Calculated properties

At the WC level, KTlI2 in R3m (+4.5% strain applied along the [11-20] axis) (remark: without LO-TO splitting) shows a highest phonon wavenumber at q = 0 (without LO–TO splitting) of 111 cm-1.
At the DFT-r2SCAN level, Ba3SrAg4S6 in Cm (on the lattice of Ba3SrAg4Se6) (remark: without LO-TO splitting) shows a highest phonon wavenumber at q = 0 (without LO–TO splitting) of 234 cm-1.
According to DFT-r2SCAN, GeSi6C7 in R3m (remark: without LO-TO splitting) has a highest phonon wavenumber at q = 0 (without LO–TO splitting) of 951 cm-1.
According to DFT-r2SCAN, Ta3TiRh2 in P4mm (remark: without LO-TO splitting) has a highest phonon wavenumber at q = 0 (without LO–TO splitting) of 266 cm-1.
At the DFT-PBEsol level, NbPb2CGe2 in I-4m2 (remark: without LO-TO splitting) shows a highest phonon wavenumber at q = 0 (without LO–TO splitting) of 519 cm-1.
At the DFT-PBEsol level, Nb4Rh4Sn3Sb in P-43m (in the unit cell of Nb4Rh4Bi3Sb) (remark: without LO-TO splitting) shows a highest phonon wavenumber at q = 0 (without LO–TO splitting) of 203 cm-1.
According to DFT-r2SCAN, V5Pt in Cmmm (remark: without LO-TO splitting) has a highest phonon wavenumber at q = 0 (without LO–TO splitting) of 299 cm-1.
According to DFT-r2SCAN, V2MoCr in Fm-3m (+0.75% uniaxial strain along [110]) (remark: without LO-TO splitting) has a highest phonon wavenumber at q = 0 (without LO–TO splitting) of 307 cm-1.
According to PET-OMAD-S (machine-learned potential), HfV3P2 in I4mm (biaxially strained by +1.5% in the (110) plane, cell otherwise fixed) (remark: without LO-TO splitting) has a highest phonon wavenumber at q = 0 (without LO–TO splitting) of 393 cm-1.
At the DFT-PBEsol level, CoAlGe in P4/nmm (biaxially strained by +2% in the (110) plane, cell otherwise fixed) (remark: without LO-TO splitting) shows a highest phonon wavenumber at q = 0 (without LO–TO splitting) of 328 cm-1.
At the DFT-HSE06 level, AgY2ScC in P4/mmm (remark: without LO-TO splitting) shows a highest phonon wavenumber at q = 0 (without LO–TO splitting) of 446 cm-1.
At the DFT-HSE06 level, 2H-Ag ([11-20], [0001] shear strain component = +0.75%) (remark: without LO-TO splitting) shows a highest phonon wavenumber at q = 0 (without LO–TO splitting) of 162 cm-1.